{"compound": "monoclinic La6Ir2O (10-1) surface", "space_group": "P2_1/c, No. 14", "system": "top layer Ir, then La", "method": "DFT (r2SCAN)", "workfunction [eV]": 3.02}
{"compound": "cubic Mg3Ti2Al18 (100) surface", "space_group": "Fd-3m, No. 227", "system": "top layer MgAl4, then 2 Al", "method": "DFT (r2SCAN)", "workfunction [eV]": 3.97}
{"compound": "arsenopyrite-type rhodium diphosphide", "system": "P-site C, crystallographic site 4e at (0.17, 0.12, 0.81), synthesis conditions most favoring the defect", "method": "r²SCAN with HSE06 band edges", "formation energy in the 0 charge state with the Fermi level at the valence band maximum [eV]": 3.35, "formation energy in the -1 charge state with the Fermi level at the valence band maximum [eV]": 3.35}
{"compound": "cubic Zr3SnO8 (100) surface", "space_group": "P-43m, No. 215", "system": "top layer 2 O, then 2 Zr, from the bulk band edges", "method": "DFT (r2SCAN)", "conduction band minimum below the vacuum level [eV]": 3.37}
{"compound": "rhombohedral CsPrS2", "space_group": "R-3m, No. 166", "system": "Pr-site Ho", "method": "r²SCAN+rVV10 with HSE06 band edges", "full width at half maximum of the emission band at room temperature for electron capture at charge +1 [eV]": 0.44}
{"compound": "orthorhombic La3InO6", "space_group": "Cmc2_1, No. 36", "system": "In-site Ni, under the most favorable growth conditions for the defect", "method": "r²SCAN with HSE06 band edges", "formation energy in the +3 charge state with the Fermi level at the valence band maximum [eV]": -1.27, "formation energy in the +2 charge state with the Fermi level at the valence band maximum [eV]": -1.29, "formation energy in the +1 charge state with the Fermi level at the valence band maximum [eV]": -0.67, "formation energy in the -1 charge state with the Fermi level at the valence band maximum [eV]": 3.02, "formation energy in the -2 charge state with the Fermi level at the valence band maximum [eV]": 6.38, "formation energy in the -3 charge state with the Fermi level at the valence band maximum [eV]": 10.61}
{"compound": "hexagonal Ca2PdGe3", "space_group": "P6/mmm, No. 191", "system": "neutral missing Ge atom, germanium-rich environment", "method": "DFT (r2SCAN)", "formation energy without structural relaxation [eV]": 2.04, "variation of the total magnetic moment [μB]": 0.0}
{"compound": "monoclinic C2H6NaO3PSe", "space_group": "P2_1/c, No. 14", "method": "r²SCAN+rVV10", "stacking period per layer in the parent crystal [Å]": 10.79, "shortest interlayer contact [Å]": 2.38}
{"compound": "HgCdS2", "space_group": "Pmn21", "system": "In on Cd's site", "method": "DD-RSH-CAM", "charge-state transition level (0/+) referenced to the VBM [eV]": 1.60, "donor ionization energy (0/+) [eV]": 0.00}
{"compound": "GaSe", "space_group": "P-6m2", "method": "r²SCAN+rVV10", "NN Ga–Ga separation [Å]": 2.43, "shortest Ga–Se bond length [Å]": 2.46}
{"compound": "orthorhombic MnCo6Al5 (021) surface", "space_group": "Cmmm, No. 65", "system": "top layer Co, then Al, Co, Al, Co and Mn", "method": "DFT (r2SCAN)", "workfunction [eV]": 4.30}
{"compound": "rhombohedral bismuth(III) selenide", "space_group": "R-3m, No. 166", "system": "Bi-site Zr", "method": "hybrid DFT (HSE06)", "remark": "further charges may be stable", "charge-state transition level (0/+) referenced to the VBM [eV]": 0.79, "donor ionization energy (0/+) [eV]": 0.00}